Computed values

ordered AlTe₀.₅Se₀.₅ [R3m]; r2SCAN+D3(BJ); bulk modulus B 27 GPa
θ-alumina; DFT (LDA); reciprocal of the direction-averaged inverse hole effective mass 3.485 mₑ
K₂AuInI₆ [P4/mmm]; PBE+D3(BJ) (remark: doubtful); DOS within ~0.2 eV of E_F 0.112 states/eV per atom
TiSiC₂ [P6₃mc]; DFT-PBE; mean atomic volume 11.8 Å^3/atom
HfSnS₄ [P3m1], +1.5% shear deformation between [11̄00] and [112̄0]; DFT (LDA); theoretical band gap E_g 0.95 eV
Hg5S2Se2Te [I-4m2]; Stillinger-Weber (force field); C44 23.23 GPa; Hill-averaged Poisson ratio 0.348; longitudinal acoustic velocity (polycrystalline average) 3.120 km/s; S-wave velocity of the polycrystalline material 1.506 km/s; Debye temperature from elastic wave velocities 166.3 K
ScInN2 [P-1]; PW91 (remark: doubtful: it includes the strain energy of another functional's geometry); energy relative to the ordered C2/m structure 1.095 meV/atom
zinc tin nitride [R3m], at a pressure of 3 GPa; DFT-PBEsol; mean atomic volume 13.2 Å^3/atom
ReMoO₆ [P6/mmm], under biaxial strain of +1% in the (101̄0) plane; DFT-PBEsol; mean atomic volume 15.0 Å^3/atom
InGaAs2 [Cm], +1.6% uniaxial strain along [010]; DFT (LDA); mean atomic volume 25.0 Å^3/atom
Ni₃Ag₃Sn₂ [Pmm2]; DFT-PBEsol; DOS within ~0.2 eV of E_F 0.588 states/eV per atom
Pb₃HfTi₂O₉ [Cmmm]; DFT-PBE; formation enthalpy -2.35 eV atom⁻¹
PbAlGeH [P3m1], +1.5% uniaxial strain along [0001]; LDA (VWN); DOS within ~0.2 eV of E_F 0.123 states/eV per atom
SnSiWO6 [R3]; MS2; theoretical band gap E_g 1.23 eV
Hf₃S₄Se₂ [P3̄m1], under biaxial strain of +2% in the (0001) plane, other dimensions fixed; PBE+D3(BJ); lowest zone-center optical phonon frequency (negative if imaginary) 19.17 cm-1
ordered TaSi₁.₅Ge₁.₅C [R3m]; DFT-r2SCAN; DOS within ~0.2 eV of E_F 0.469 states/eV per atom